r²SCAN+D4 run on CdAsO2Cl [P2_1/m, #11], on the lattice of CdSbO2Cl (remark: without LO-TO splitting) finished: highest-frequency Γ mode without LO–TO splitting = 639 cm^-1
r²SCAN run on SnSiGe2 [C2/m] (remark: without LO-TO splitting) finished: highest-frequency Γ mode without LO–TO splitting = 386 cm^-1